First-principles data

compound & symmetry & method & wavenumber shift per unit pressure of the highest-lying mode [cm-1/GPa] & Grüneisen parameter of the highest-frequency mode & lowest mode Grüneisen parameter γ$_{i}$, excluding modes below 50 cm-1 & B$_{0}$ [GPa] & measured \\
\hline
21R-SiC & - & r²SCAN & 4.5 & 1.07 & -0.03 & 228 & SiC (β (cubic), F-43m): bulk modulus = 224 GPa \\
CuAl2AsSe2 & I-4m2 & r²SCAN & 5.1 & 0.91 & -0.9 & 73 & - \\
NaZr$_{2}$VF$_{11}$ & C2/m & r²SCAN+U & 7.9 & 0.92 & -4.2 & 73 & - \\
YMgCu$_{4}$ & F$\bar{4}$3m & r²SCAN & 6.1 & 2.43 & 0.9 & 102 & - \\
Sc$_{2}$Fe$_{3}$Si & P6$_{3}$/mmc & r²SCAN & 5.9 & 2.03 & 0.57 & 125 & - \\
Ti4P3 & I-43d & r²SCAN & 3.9 & 1.51 & 0.7 & 158 & - \\
TlTmTe$_{2}$ & R$\bar{3}$m & r²SCAN+rVV10 & 3.9 & 1.00 & 1.0 & 37 & - \\
delta-AuSn & - & r²SCAN & 3.9 & 2.20 & 1.9 & 85 & - \\
ordered Ga$_{0.75}$Al$_{0.25}$Sb & P$\bar{4}$3m & r²SCAN+rVV10 & 7.2 & 1.27 & -1.9 & 56 & - \\
BaMg2O3 & Immm & r²SCAN & 5.7 & 1.27 & 0.61 & 116 & - \\
TaFe$_{2}$ & P6$_{3}$/mmc & r²SCAN & 3.0 & 1.48 & 0.4 & 194 & - \\
MnFe6Ge6 & P6/mmm & r²SCAN & 6.4 & 2.39 & 0.77 & 124 & - \\